Calculated properties

At the r2SCAN level, the (10-10) surface of Fe<sub>2</sub>Ni<sub>9</sub>Sb in No. 164 shows a surface energy of 1.98 J/m2. At the r²SCAN+rVV10 level, InAl7As8 in F-43m shows a lattice thermal conductivity along a at 300 K by the Boltzmann equation in r2SCAN of 35.88 W/(m K), a lattice thermal conductivity along b at 300 K by the Boltzmann equation in r2SCAN of 35.88 W/(m K), a lattice thermal conductivity along c at 300 K by the Boltzmann equation in r2SCAN of 35.88 W/(m K), a free path beyond which half of the heat is carried at 300 K by the Boltzmann equation in r2SCAN of 209.8 nm, a mean lattice thermal conductivity with one isotope of each element at 300 K by the Boltzmann equation in r2SCAN of 35.96 W/(m K) and a share of the heat-carrying phonons' scattering that is by four-phonon collisions at 300 K by the Boltzmann equation in r2SCAN of 12.8 %. According to r2SCAN, Ga<sub>2</sub>Si<sub>2</sub>O<sub>7</sub> in No. 15 has a volume of 11.0 Å³/atom. At the HSE06 level, Ba<sub>2</sub>YInTe<sub>5</sub> in No. 36 shows a lattice thermal conductivity along a at 300 K by the Boltzmann equation in HSE06 of 1.70 W/(m K), a lattice thermal conductivity along b at 300 K by the Boltzmann equation in HSE06 of 0.50 W/(m K), a lattice thermal conductivity along c at 300 K by the Boltzmann equation in HSE06 of 0.70 W/(m K), a free path beyond which half of the heat is carried at 300 K by the Boltzmann equation in HSE06 of 16.7 nm, a mean lattice thermal conductivity with one isotope of each element at 300 K by the Boltzmann equation in HSE06 of 0.97 W/(m K) and a share of the heat-carrying phonons' scattering that is by four-phonon collisions at 300 K by the Boltzmann equation in HSE06 of 10.0 %.